Computed values

| formula | symmetry | method | formation energy [eV/atom] | experiment |
|---|---|---|---|---|
| tetragonal VO(PO₄) | P4/nmm | r2SCAN+rVV10 | -2.5 | VO(PO4) (phase not stated): formation enthalpy -1658.5 kJ/mol (298 K) |
| cubic ScIr₂Al | Fm3̄m | PBEsol | -1.0 | - |
| P4O10 | R3c | r²SCAN | -2.1 | formation enthalpy -2984 kJ/mol (hexagonal, single crystal, 298.15 K, relative to white phosphorus) |
| monoclinic Sr₈Al₁₂O₂₁Te₂ | Pm | r²SCAN | -3.0 | - |
| Y6RuI10 | P-1 | r2SCAN+rVV10 | -1.4 | - |
| Cs3BiCl6 | Fm-3m | r2SCAN+rVV10 | -1.9 | - |
| SrCd2Ge2 | I4/mmm | r²SCAN | -0.4 | - |
| C15 YFe₂ | Fd3̄m | PBE | -0.1 | - |
| orthorhombic RbScZnPo₃ | Cmcm | r2SCAN+rVV10 | -0.9 | - |
| Ba2CuWO6 | I4/mmm | r²SCAN | -2.5 | - |
| orthorhombic HfAu₃ | Pmmn | r²SCAN | -0.5 | - |
| Sc6Rh4Sn | P-6m2 | r²SCAN | -0.6 | - |
| La10Dy2Al3Sn | Pm | r²SCAN | -0.3 | - |
| orthorhombic KTiO₂(OH) | Pmma | r²SCAN | -2.3 | - |
| Ga8Zr2N9 | P3m1 | r²SCAN | -0.8 | - |
| Pb2ScNbO6 | R3m | r2SCAN+rVV10 | -2.6 | - |
| monoclinic NbSb₂ | C2/m | r2SCAN+rVV10 | -0.3 | - |
| orthorhombic SrPtZn | Pnma | r²SCAN | -0.8 | - |
| hexagonal LiHg₂ | P6/mmm | r²SCAN | -0.2 | LiHg2 (phase not stated): formation enthalpy -104.4 kJ/mol |
| monoclinic Li₂LaSbTe₄ | C2 | r²SCAN | -1.0 | - |
| orthorhombic Mg₂Zn₂TeSe₃ | Amm2 | r2SCAN+rVV10 | -1.0 | - |
| tetragonal Lu₂CdIn₄Sn | I4/mmm | r2SCAN+rVV10 | -0.4 | - |
| tetragonal SrHBr | P4/nmm | r²SCAN | -1.6 | - |
| orthorhombic Ba₄NiPtAu₂ | Pmm2 | r²SCAN | -0.6 | - |
| KTeF5 | Pbcm | r²SCAN | -2.6 | - |
| tetragonal Ti₄CuGe | I422 | r²SCAN | -0.3 | - |
| tetragonal Mo₂Si₃ | I4/mmm | r2SCAN+rVV10 | -0.3 | - |
| B3PS2 | R3m | HSE06 | -0.4 | - |
| orthorhombic LiHCl₂ | Fdd2 | r²SCAN | -1.3 | - |
| trigonal KLi₂LaCl₆ | P312 | r2SCAN+rVV10 | -2.4 | - |
| monoclinic KAsS₂ | C2/c | rev-vdW-DF2 | -0.7 | - |
| cubic Ca₃SnS₄ | Pm3̄m | r2SCAN+rVV10 | -2.0 | - |